SrHfO3 perovskite with 2 La on Sr sites and 1 strontium vacancy per 8 f.u., most stable of the arrangements considered, mechanically free, symmetry Pm by r2SCAN+rVV10 (remark: not checked against measurements) => average bond length at the La sites 2.600 angstrom, smallest nearest-neighbor distance around La 2.440 angstrom, La-site ECoN 8.5, maximum La displacement from the ideal position 0.20 angstrom, average bond length at the Sr sites 2.675 angstrom, smallest nearest-neighbor distance around Sr 2.484 angstrom
perovskite polymorph of LaLuO3, fully relaxed, space group Pnma by r2SCAN+rVV10 (remark: not checked against measurements) => average bond length at the La sites 2.485 angstrom, smallest nearest-neighbor distance around La 2.366 angstrom, La-site ECoN 5.8, maximum La displacement from the ideal position 0.30 angstrom, average bond length at the Lu sites 2.188 angstrom, smallest nearest-neighbor distance around Lu 2.176 angstrom
anatase TiO2 with 2 La for Ti and 1 O vacancy in 12 formula units, lowest arrangement found, stress-free, space group P1 by r2SCAN+rVV10 (remark: not checked against measurements; the anatase cell is partly reconstructed) => average bond length at the La sites 2.440 angstrom, smallest nearest-neighbor distance around La 2.276 angstrom, La-site ECoN 6.2, maximum La displacement from the ideal position 0.85 angstrom, average bond length at the Ti sites 1.909 angstrom, smallest nearest-neighbor distance around Ti 1.738 angstrom
4-layer hexagonal (4H) form of LaGaO3, stress-free, space group Cc by r2SCAN+rVV10 (remark: not checked against measurements; the 4H hexagonal cell's phonons weren't tested) => average bond length at the La sites 2.581 angstrom, La-site ECoN 7.7, average bond length at the Ga sites 1.971 angstrom, Ga-site ECoN 5.9